First-principles data

According to rev-vdW-DF2//r²SCAN+rVV10, the etch step *MoO2 + *O → MoO3(g) (the Mo is an adatom, and takes O from the terrace) on O-covered Mo(110) (0.9 O atoms per nm² on the terrace) (1.12 nm² cell) (remark: not checked against measurements; its electronic state is in doubt) has a reaction energy with the separated products as the final state of 6.92 eV, a reaction energy to the adsorbed products, before desorption of 0.83 eV and an energy to desorb the gaseous product of 6.09 eV.
At the rev-vdW-DF2 level, the reaction RuO(Cp)* → RuO* + (Cp)* on Ru(10-11) (remark: this method puts whole depositions too far uphill) shows a reaction energy for separately adsorbed reactants and products of -0.47 eV.